Computed values

formula; space group; system; functional; remark; result
scheelite-type strontium molybdate(VI); -; substitutional magnesium impurity at the molybdenum site, 1 in 4; r²SCAN; -; "net μ_spin per cell 4 μ_B; max. atomic spin moment ms 0.727 μ_B"
ZrS2I2; C2/m; neutral Zr vacancy, 30-atom cell; rVV10; -; "net μ_spin per cell 0.009 μ_B; max. atomic spin moment ms 0.111 μ_B"
ordered Mg0.5Zn0.5O; Pm; substitutional nitrogen impurity at the oxygen site (site 2 of 6), 1 in 16; r²SCAN; -; net μ_spin per cell 1 μ_B
magnesium boronitride; P4/mmm; substitutional nickel impurity at the boron site, 1 in 4; PBEsol+U+SOC; doubtful: the moment doesn't fit the electron count, so bands are partly filled on this k-mesh; "net μ_spin per cell 2.015 μ_B; max. atomic spin moment ms 1.294 μ_B; largest single-atom μ_orb (magnitude) 0.027 μ_B"
AgZn2AlO4; I-42m; N substituting for O, 1 in 20; r²SCAN; -; "net μ_spin per cell 1 μ_B; max. atomic spin moment ms 0.396 μ_B"
tin titanium oxide (Sn2TiO4); P4_2/mbc; substitutional nickel impurity at the tin site, 1 in 8; PBEsol+U; -; "net μ_spin per cell 2 μ_B; max. atomic spin moment ms 1.743 μ_B"
Ba2CaSeO6; Fm-3m; substitutional antimony impurity at the calcium site, 1 in 4; GGA-PBEsol; doubtful; "net μ_spin per cell 0.352 μ_B; max. atomic spin moment ms 0.021 μ_B"
Pb2VO2F5; P-1; substitutional aluminum impurity at the lead site (site 1 of 2), 1 in 8; r²SCAN; -; "net μ_spin per cell 1 μ_B; max. atomic spin moment ms 0.794 μ_B"
Sb4Te3; R-3m; substitutional titanium impurity at the antimony site (6-fold site), 1 in 16; SCAN+rVV10; -; "net μ_spin per cell 1.001 μ_B; max. atomic spin moment ms 0.972 μ_B"
GeHfO3; R3m; substitutional aluminum impurity at the germanium site, 1 in 7; r²SCAN; -; "net μ_spin per cell 1 μ_B; max. atomic spin moment ms 0.145 μ_B"
tantalum vanadium oxide (Ta2VO6); P4_2/mnm; substitutional tellurium impurity at the tantalum site, 12.5% Te; GGA-PBEsol; not the ground state; "net μ_spin per cell 11 μ_B; max. atomic spin moment ms 1.881 μ_B"
ordered Cd0.5Zn0.5SnAs2; I-4; neutral tin-on-arsenic antisite defect, 40-atom cell; DFT-LDA; doubtful; "net μ_spin per cell 0.242 μ_B; max. atomic spin moment ms 0.058 μ_B"
MgCu2SiS4; Pmn21; Rh substituting for Cu, 1 in 8; rMS-RPBEl; -; "net μ_spin per cell 2 μ_B; max. atomic spin moment ms 1.222 μ_B"
chalcopyrite CGSe; -; substitutional iron impurity at the gallium site, 1 in 8; r2SCAN+rVV10; -; "net μ_spin per cell 5 μ_B; max. atomic spin moment ms 3.606 μ_B"
HCrO2; Cc; neutral oxygen vacancy (site 2 of 2), 32-atom cell; vdW-DF-C09; -; "net μ_spin per cell 0.000 μ_B; max. atomic spin moment ms 3.081 μ_B"
tribarium silicate; I4/mcm; substitutional sodium impurity at the silicon site, 1 in 4; GGA-PBEsol; -; "net μ_spin per cell 3 μ_B; max. atomic spin moment ms 0.467 μ_B"
zinc telluride; -; substitutional scandium impurity at the zinc site, 1 in 16; HSE; doubtful; net μ_spin per cell 1 μ_B
Mg3Zn3S2Te4; P1; Bi substituting for Mg (next to 2 S and 2 Te), 1 in 9; r²SCAN; -; "net μ_spin per cell 1 μ_B; max. atomic spin moment ms 0.307 μ_B"
LiNbO3-type ZnGeO3; R3c; Rh substituting for Ge, 25% Rh; TASK; -; "net μ_spin per cell 0.999 μ_B; max. atomic spin moment ms 0.560 μ_B"
MnTeMoO6; -; neutral manganese vacancy in a sheet, 36-atom cell; r²SCAN; -; "net μ_spin per cell 13 μ_B; max. atomic spin moment ms 4.215 μ_B"
indium monoarsenide; -; neutral indium vacancy, 32-atom cell; GGA-PBEsol; doubtful; "net μ_spin per cell 0.447 μ_B; max. atomic spin moment ms 0.016 μ_B"
zircon-type lutetium vanadate; I4_1/amd; substitutional germanium impurity at the vanadium site, 1 in 6; r²SCAN; -; "net μ_spin per cell 1 μ_B; max. atomic spin moment ms 0.171 μ_B"
magnesium orthovanadate; Cmce; substitutional hafnium impurity at the vanadium site, 1 in 4; optB86b-vdW+U; -; "net μ_spin per cell 1 μ_B; max. atomic spin moment ms 0.259 μ_B"
magnesium scandium molybdenum oxide (MgSc2MoO6); R3; neutral scandium-on-molybdenum antisite defect, 40-atom cell; GGA-PBEsol; -; "net μ_spin per cell 5 μ_B; max. atomic spin moment ms 0.904 μ_B"